DFT results

With TASK, we obtain for interstitial O near the interface of amorphous Al2O3 on amorphous SiO2 (0.9 Å into the amorphous Al2O3 from interface 2, bonded to 4 Al at charge +2, bonded to 4 Al at charge -2) (remark: one site in one model; a metastable level in HSE06; the glass itself may hold the carrier; the defect moves or rebonds away from this site; a charge may be bound only by the small cell; the same calculation in HSE06 missed its lab check) a transition level above valence band of amorphous Al2O3 (0/-1) of 0.54 eV and a transition level above valence band of amorphous Al2O3 (-1/-2) of 0.41 eV.